Simulation summary

## the reactant complex of the gas-phase protolysis RhF6 + PH3 → Rh(PH2)F5 + HF, quartet
ωB97X-D3(BJ) results
scissile Rh–F bond distance: 1.99 Å
Mayer bond index of the Rh-F bond that the reaction cleaves: 0.43
scissile H–P bond distance: 1.40 Å
Mayer bond index of the H-P bond that the reaction cleaves: 0.94
rhodium–phosphorus distance for the bond that the reaction forms: 3.42 Å
MBO(Rh–P) for the bond formed during the reaction: 0.00